DFT results

BiSbSe2Te, two-dimensional structure, two layers, turned 180°, Se over Se / DFT-LDA / valence band maximum below the vacuum level: 5.47 eV
TaSnSe2S2 (No. 10), 2 + 2 superlattice / PBE+D3(BJ) / DOS near EF (about ±0.4 eV): 0.320 states/eV per atom
GaAlO3 (No. 8) / GGA-PBEsol / heat of formation: -2.53 eV/atom
InS, two-dimensional structure / BLYP / valence band maximum below the vacuum level: 6.20 eV